Computed values

strontium yttrium platinum oxide (Sr2YPtO6) (space group Fm-3m, No. 225)
functional: r²SCAN
states at the Fermi level: 0.38 per eV per atom

zirconium vanadium sulfide (Zr2VS4) (space group C2/m, No. 12)
functional: r²SCAN
elastic constant (C44): 45.9 GPa
elastic constant (C55): 36.8 GPa
elastic constant (C66): 76.6 GPa
elastic constant (C15): -7.6 GPa
elastic constant (C25): -1.1 GPa
elastic constant (C35): 4.7 GPa

potassium vanadium oxide (KV6O11) (space group P2_1, No. 4)
functional: r2SCAN+U
volume: 11 Å³/atom

bismuth scandium sulfide (BiScS2) (space group R-3m, No. 166)
functional: r²SCAN
interband ε2 (0.5 eV): 0.00
interband ε2 (0.75 eV): 0.00
interband ε2 (1 eV): 0.37
interband ε2 (1.25 eV): 1.3
interband ε2 (1.5 eV): 2.5
interband ε2 (2 eV): 6.7

Ca3Ni4Cu2 intermetallic (space group C2/m, No. 12)
functional: r²SCAN
states at the Fermi level per eV per atom of its element (Ca 3d): 0.17
states at the Fermi level per eV per atom of its element (Ni 3d): 0.61
states at the Fermi level per eV per atom of its element (Cu 3d): 0.13

RhIr2 intermetallic (space group Immm, No. 71)
functional: r²SCAN
states at the Fermi level: 0.92 per eV per atom

ordered Hf0.5Ti2.5Ru2 (space group P4/mmm, No. 123)
functional: r²SCAN
interband ε2 (0.5 eV): 75
interband ε2 (0.75 eV): 34
interband ε2 (1 eV): 33
interband ε2 (1.25 eV): 28
interband ε2 (1.5 eV): 24
interband ε2 (2 eV): 34

Ge2VF8 (space group P-1, No. 2)
functional: r2SCAN+U+rVV10
energy above hull: 121 meV/atom
density: 3.56 g/cm³

Hf2RuAl3 (space group R-3m)
functional: r²SCAN
plasma frequency: 4.01 eV
rms Fermi velocity: 3.79 ×10⁵ m/s
resistivity times mean free path: 12.3 ×10⁻¹⁶ Ω m²
lowest plasma frequency: 3.81 eV
highest plasma frequency: 4.37 eV
resistivity times mean free path along best axis: 10.4 ×10⁻¹⁶ Ω m²

MgNi2Sn4 intermetallic (space group R-3m, No. 166)
functional: r²SCAN
nearest neighbours (Ni–Sn): 2.61 Å
nearest neighbours (Mg–Ni): 2.75 Å

BaLaCuSe3 (space group Pnma)
functional: r2SCAN+rVV10
electron density of states mass: 0.68 m_e
effective density of conduction states at 300 K: 1.4e+19 per cm³
distance to the next conduction band: 0.31 eV
hole mass: 1.4 m_e
hole density of states mass: 1.9 m_e
effective density of valence states at 300 K: 6.7e+19 per cm³

sodium barium tin sulfide (Na2BaSnS4) (space group I-42m, No. 121)
functional: r2SCAN+rVV10
formation energy: -1.4 eV/atom

ScCuAg (space group P4/nmm)
functional: r²SCAN
interband ε2 (0.5 eV): 44
interband ε2 (0.75 eV): 17
interband ε2 (1 eV): 12
interband ε2 (1.25 eV): 19
interband ε2 (1.5 eV): 17
interband ε2 (2 eV): 18

Nb6FeRu intermetallic (space group I4/mmm, No. 139)
functional: r²SCAN
electrons per atom (filled shells, Nb 4d): 4.2
band centre from the Fermi level (filled shells, Nb 4d): -2.15 eV
electrons per atom (filled shells, Fe 3d): 6.7
band centre from the Fermi level (filled shells, Fe 3d): -2.36 eV
electrons per atom (filled shells, Ru 4d): 7.2
band centre from the Fermi level (filled shells, Ru 4d): -3.04 eV

Sc6C2NS3 (space group C2/m)
functional: r²SCAN
electrons per atom (filled shells, S 3p): 4.8
band centre from the Fermi level (filled shells, S 3p): -4.73 eV

cesium sulfide (CsS3) (space group P-1, No. 2)
functional: r2SCAN+rVV10
electrons per atom (filled shells, Cs 5p): 6.0
band centre from the valence band top (filled shells, Cs 5p): -8.19 eV
electrons per atom (filled shells, S 3p): 4.3
band centre from the valence band top (filled shells, S 3p): -3.38 eV

lanthanum copper telluride (La4CuTe3) (space group Cmmm, No. 65)
functional: r2SCAN+rVV10
mean Bader basin volume (La): 25.1 Å³
mean Bader basin volume (Cu): 33.6 Å³
mean Bader basin volume (Te): 41.9 Å³

Cs2Ca2P6O18·2H2O (space group P2_1/c, No. 14)
functional: r²SCAN
mean Bader charge (Cs): 0.92 e
mean Bader charge (Ca): 1.69 e
mean Bader charge (H): 0.63 e
mean Bader charge (P): 3.86 e
mean Bader charge (O): -1.55 e

cesium plutonium tin selenide (CsPuSnSe3) (space group P2_1/m, No. 11)
functional: r2SCAN+rVV10
other spins edge below the valence band top: 0.62 eV
other spins edge above the conduction band bottom: 0.11 eV

Zr2Cr3Fe intermetallic (space group Amm2, No. 38)
functional: r²SCAN
mean Bader charge (Zr): 1.17 e
mean Bader charge (Cr): -0.47 e
mean Bader charge (Fe): -0.93 e

ordered GaTeI0.5Br0.5 (space group Cm, No. 8)
functional: r2SCAN+rVV10
nearest neighbours (Ga–Br): 2.31 Å
nearest neighbours (Ga–I): 2.51 Å
nearest neighbours (Ga–Te): 2.65 Å

HfRu4Al3 (space group Pmmm)
functional: r²SCAN
permittivity at 633 nm (ε1): 3.5
permittivity at 633 nm (ε2): 8.1

Lu2SiAt2 (space group R-3m, No. 166)
functional: r2SCAN+rVV10
volume: 32 Å³/atom

Y2AsS (space group R-3m, No. 166)
functional: r²SCAN
width of hyperbolic range: 0.00 eV
mean interband ε2 from 800 to 2500 nm: 1.1

Nb12SnSb3 (space group Pmmm)
functional: r²SCAN
bulk modulus: 179 GPa

cesium rubidium europium fluoride (Cs2RbEuF6) (space group P2_1/c, No. 14)
functional: r²SCAN
quadrupole coupling size (Rb): 3.17 MHz
highest NQR line (Rb): 1.78 MHz

LaYMgAl (space group F-43m)
functional: r²SCAN
nearest neighbours (La–Al): 3.28 Å
nearest neighbours (Y–Mg): 3.28 Å

Li5PaSe5 (space group C2/m)
functional: r²SCAN
electron mass (along b): 4.3 m_e
electron mass (at 2° from [10−1]): 31 m_e

C6H15N3O10P2 (space group P2_1, No. 4)
functional: r2SCAN+rVV10
distance to the next valence band: 0.00 eV

lithium yttrium palladium phosphide (LiYPd2P2) (space group P-3m1, No. 164)
functional: r²SCAN
interband ε2 (0.5 eV): 32
interband ε2 (0.75 eV): 21
interband ε2 (1 eV): 15
interband ε2 (1.25 eV): 9.5
interband ε2 (1.5 eV): 7.7
interband ε2 (2 eV): 4.5

lanthanum magnesium zinc silicide (La2MgZn4Si3) (space group P-4m2, No. 115)
functional: r²SCAN
absorption of a small sphere in water (400 to 700 nm): 11 μm²/μm³
absorption of a small sphere in water (700 to 1350 nm): 5.0 μm²/μm³

ordered Zr0.8Ti0.2 (space group Ibam, No. 72)
functional: r²SCAN
absorption of a small sphere in water (400 to 700 nm): 12 μm²/μm³
absorption of a small sphere in water (700 to 1350 nm): 4.0 μm²/μm³